Simulation summary

electron-induced heterolytic cleavage Te(SiH3)Cl → Te(SiH3)⁺ + Cl⁻ in the gas phase / CCSD(T)//ωB97X-D3(BJ) (remark: not checked against measurements) / thermodynamic threshold energy at 0 K 7.45 eV
O atom elimination from VO(OH)2 upon gas-phase electron capture to leave the V(OH)2⁻ anion / CCSD(T)//ωB97X-D3(BJ) (remark: not checked against measurements; some of this molecule's thresholds have a large triples correction; a ground state's spin is unsure) / thermodynamic threshold energy at 0 K 6.04 eV
gas-phase dissociative ionization e⁻ + Ta(NtBu)(NEt2) → Ta(NtBu) + NEt2⁺ (rearranged) + 2 e⁻ / PBE0-D3(BJ)//ωB97X-D3(BJ) (remark: not checked against measurements) / thermodynamic threshold energy at 0 K 8.86 eV
gas-phase electron-impact dissociative ionization IrF2Cl2 + e⁻ → F⁺ + IrFCl2 + 2e⁻ / r2SCAN-D4//ωB97X-D3(BJ) (remark: not checked against measurements) / thermodynamic threshold energy at 0 K 21.33 eV
gas-phase dissociative ionization e⁻ + Mg(iPr-amd)2 → Mg(iPr-amd)⁺ + iPr-amd + 2 e⁻, iPr-amd: N,N'-diisopropylacetamidinato / ωB97M-V//ωB97X-D3(BJ) (remark: not checked against measurements) / thermodynamic threshold energy at 0 K 10.23 eV
Cl⁻ production by DEA to gas-phase SnOCl2 with SnOCl as the neutral fragment / PBE0-D3(BJ)//ωB97X-D3(BJ) (remark: not checked against measurements) / thermodynamic threshold energy at 0 K -0.78 eV
gas-phase electron-impact dissociative ionization SiF(NH2) + e⁻ → F⁺ + Si(NH2) + 2e⁻ / CCSD(T)//ωB97X-D3(BJ) (remark: not checked against measurements) / thermodynamic threshold energy at 0 K 23.66 eV
the gas-phase dissociative electron attachment e⁻ + GeH2(NH2)2 → GeH(NH2)2 + H⁻ / B2GP-PLYP-D3(BJ)//ωB97X-D3(BJ) (remark: not checked against measurements) / thermodynamic threshold energy at 0 K 2.88 eV
dissociative electron attachment to gas-phase AsH2(CF3) producing AsH2⁻ and CF3 / ωB97M-V//ωB97X-D3(BJ) (remark: not checked against measurements) / thermodynamic threshold energy at 0 K 1.57 eV
Cl⁻ production by DEA to gas-phase RuO2Cl2 with RuO2Cl as the neutral fragment / r2SCAN-D4//ωB97X-D3(BJ) (remark: not checked against measurements) / thermodynamic threshold energy at 0 K -1.03 eV
gas-phase dissociative electron attachment e⁻ + Ga(SMe)3 → Ga(SMe)2⁻ + SMe / r2SCAN-D4//ωB97X-D3(BJ) (remark: not checked against measurements) / thermodynamic threshold energy at 0 K 1.12 eV
gas-phase dissociative ionization e⁻ + AlMe(OAc) → AlMe⁺ + OAc + 2 e⁻ / r2SCAN-D4//ωB97X-D3(BJ) (remark: not checked against measurements) / thermodynamic threshold energy at 0 K 11.75 eV
gas-phase dissociative ionization e⁻ + dmap → (CH3)2NCH2C(O)CH3 + H⁺ + 2 e⁻, parent molecule: 1-dimethylamino-2-propoxyl radical / ωB97M-V//ωB97X-D3(BJ) (remark: not checked against measurements) / thermodynamic threshold energy at 0 K 14.06 eV
polar dissociation of an isolated B(GeH3)Cl2 molecule to BCl2⁺ and GeH3⁻ by electron impact / ωB97M-V//ωB97X-D3(BJ) (remark: not checked against measurements) / thermodynamic threshold energy at 0 K 9.06 eV
gas-phase electron-impact dissociative ionization e + Ir(CO)3(NO) → Ir(CO)3⁺ + NO + 2e / r2SCAN-D4//ωB97X-D3(BJ) (remark: not checked against measurements) / thermodynamic threshold energy at 0 K 10.33 eV
gas-phase electron-impact dissociative ionization ZrCl4(NH3) + e⁻ → Cl⁺ + ZrCl3(NH3) + 2e⁻ / B2GP-PLYP-D3(BJ)//ωB97X-D3(BJ) (remark: not checked against measurements) / thermodynamic threshold energy at 0 K 17.72 eV
gas-phase dissociative attachment (e + WF(OH) → OH⁻ + WF) / r2SCAN-D4//ωB97X-D3(BJ) (remark: not checked against measurements; a ground state's spin is unsure) / thermodynamic threshold energy at 0 K 3.34 eV
electron ionization of gaseous NbCl5(OH2) with neutral loss of NbCl5 to leave H2O⁺ and 2 free electrons / PBE0-D3(BJ)//ωB97X-D3(BJ) (remark: not checked against measurements) / thermodynamic threshold energy at 0 K 13.00 eV
gas-phase ion-pair formation e⁻ + ZnCl(NEt2) → Zn(NEt2)⁺ + Cl⁻ + e⁻ / r2SCAN-D4//ωB97X-D3(BJ) (remark: not checked against measurements) / thermodynamic threshold energy at 0 K 8.03 eV
gas-phase dissociative electron attachment e⁻ + GaMe(OSiMe3) → Ga(OSiMe3) + CH3⁻ / PBE0-D3(BJ)//ωB97X-D3(BJ) (remark: not checked against measurements) / thermodynamic threshold energy at 0 K 0.91 eV
the gas-phase ion-pair formation e⁻ + AsH2(SMe) → AsH2⁺ + SMe⁻ + e⁻ / ωB97M-V//ωB97X-D3(BJ) (remark: not checked against measurements) / thermodynamic threshold energy at 0 K 9.94 eV
the gas-phase dissociative ionization e⁻ + TiF4(OMe2) → TiF3(OMe2)⁺ + F + 2 e⁻ / PBE0-D3(BJ)//ωB97X-D3(BJ) (remark: not checked against measurements) / thermodynamic threshold energy at 0 K 12.24 eV
the gas-phase dissociative electron attachment e⁻ + HfMeF2 → HfMeF⁻ + F / B2GP-PLYP-D3(BJ)//ωB97X-D3(BJ) (remark: not checked against measurements) / thermodynamic threshold energy at 0 K 6.28 eV
gas-phase electron-impact dissociative ionization e + In(OAc)2 → In(OAc)⁺ + OAc + 2e / ωB97M-V//ωB97X-D3(BJ) (remark: not checked against measurements) / thermodynamic threshold energy at 0 K 10.98 eV